DFT results

Si0.5Ge0.5(100)-(2×1) with one H on each dimer atom, then O added at 3.3 per nm², recoil ejection of SiHO from the surface, kick along the outward normal to the group SiHO as a whole with ligands that it shared with its neighbours, which has 1 Si-Ge, 1 Si-O and 1 O-Si bonds to the surface and whose Si lies 1.36 Å below the highest atom, 1.22 nm² cell at 0 K by r2SCAN => length of its Si-Ge bond to the surface (before the kick) 2.44 Å, length of its Si-O bond to the surface (before the kick) 1.62 Å, length of its O-Si bond to the surface (before the kick) 1.64 Å, Si-H bond length within the group (before the kick) 1.48 Å, Si-O bond length within the group (before the kick) 1.64 Å, total Bader charge of the group (before the kick) 0.14 e